Computed values

Formula, Space group, Theory, Result
LaMgAl, P63mc, r2SCAN, wavelength of the dip in R(λ) 650 nm; reflectivity at the dip wavelength 51 %
Ni2RhPd, I4/mmm, r2SCAN, mean Bader basin volume V_Bader of Ni 10.6 Å^3; mean Bader basin volume V_Bader of Rh 14.8 Å^3; mean Bader basin volume V_Bader of Pd 14.6 Å^3
Sr2RhAuAl4, "Amm2, No. 38", r2SCAN, ρ × λ (worst axis) 24.0 ×10⁻¹⁶ Ω m²
MnCu6Al, "P-6m2, No. 187", r2SCAN, average Mn Bader charge 0.71 e; average Cu Bader charge -0.38 e; average Al Bader charge 1.60 e
La5AuSe4, "Immm, No. 71", r2SCAN+rVV10, "plasma energy ħω_p 2.36 eV; Fermi velocity v_F (rms) 3.04 ×10⁵ m/s; λ × ρ_0 30.1 ×10⁻¹⁶ Ω m²; smallest intraband plasma frequency 1.79 eV; ω_p,max 2.93 eV; ρ × λ (best axis) 19.4 ×10⁻¹⁶ Ω m²"
BaLuAgSe3, "Cmcm, No. 63", r2SCAN+rVV10, mean Bader basin volume V_Bader of Ag 19.7 Å^3; mean Bader basin volume V_Bader of Ba 26.6 Å^3; mean Bader basin volume V_Bader of Lu 14.7 Å^3; mean Bader basin volume V_Bader of Se 31.7 Å^3
Sr2FeO4, "P21/c, No. 14", r2SCAN+U, mean Bader basin volume V_Bader of Sr 16.7 Å^3; mean Bader basin volume V_Bader of Fe 8.9 Å^3; mean Bader basin volume V_Bader of O 15.6 Å^3
Ca4NiGa, "C2/c, No. 15", r2SCAN, "plasma energy ħω_p 2.25 eV; Fermi velocity v_F (rms) 3.03 ×10⁵ m/s; λ × ρ_0 31.9 ×10⁻¹⁶ Ω m²; smallest intraband plasma frequency 2.05 eV; ω_p,max 2.39 eV; ρ × λ (best axis) 28.0 ×10⁻¹⁶ Ω m²"
Ba2SnTe3, "C2/c, No. 15", r2SCAN+rVV10, mean atomic volume 40.2 A^3/atom
BaB4S7, "Pmn21, No. 31", r2SCAN shifted to the HSE06 gap, refractive index at 589 nm for light polarized along a 2.52; refractive index along the b axis at 589 nm 2.49; refractive index along the c axis at 589 nm 2.53
BaSrGa4O8, Imm2, HSE06, theoretical direct gap E_g^dir 4.94 eV; theoretical band gap in the presence of spin-orbit coupling 4.94 eV
InPaGe2O8, "I-4m2, No. 119", HSE06, theoretical direct gap E_g^dir 4.82 eV; theoretical band gap in the presence of spin-orbit coupling 4.59 eV; theoretical lowest direct bandgap including spin-orbit interaction 4.73 eV
Ir4Zn5Ga, "C2/m, No. 12", r2SCAN, ε_1 at 633 nm -5.6; ε_2 at 633 nm 22
NH4NaMnP2O7·3H2O, "Cc, No. 9", r2SCAN+U, minimum oxygen–hydrogen bond distance d_min 0.97 Å; minimum nitrogen–hydrogen bond distance d_min 1.02 Å; minimum phosphorus–oxygen bond distance d_min 1.51 Å; minimum manganese–oxygen bond distance d_min 2.15 Å; minimum sodium–oxygen bond distance d_min 2.30 Å
SrLa4Mg5, "P4/mmm, No. 123", r2SCAN, "plasma energy ħω_p 2.64 eV; Fermi velocity v_F (rms) 3.21 ×10⁵ m/s; λ × ρ_0 26.5 ×10⁻¹⁶ Ω m²; smallest intraband plasma frequency 2.48 eV; ω_p,max 2.71 eV; ρ × λ (best axis) 24.2 ×10⁻¹⁶ Ω m²"
HgMnSe2, P3m1, r2SCAN+rVV10, mean atomic volume 23.9 A^3/atom